Calculations on a surface Pt atom (bonded to 9 Pt, and to Cl of the adsorbate; level with the adsorbate-free surface's top heavy atom; one of 4 alike) beside the adsorbed product of the step WCl5 → WCl4* + Cl* on clean Pt(111) (coverage 0.94 × 10¹⁴ cm⁻²) with RPBE ΔSCF on r²SCAN+rVV10 geometries (remark: its lab check passed, but had no case like this; the program warned about the relaxation's electronic state; the product may have lower forms) yield a Pt 4f7/2 binding energy (referenced to the Fermi level, calibrated to one measured line) of 70.92 eV and a binding energy offset of the platinum 4f7/2 photoemission peak from the substrate's own peak of -0.14 eV.